DFT results

Within vdW-DF3-opt1, 1T-TiS₂ (uniaxial strain ε = -2% along [112̄0]) is found to have a D(E) averaged from about 0.2 eV below to about 0.2 eV above E_F of 0.202 states/eV per atom, a mean Fermi velocity ⟨v_F⟩ of 3.332 10⁵ m/s, a strain-induced change in total energy of 3.229 meV/atom and a uniaxial normal stress (compression negative) of -2.911 GPa.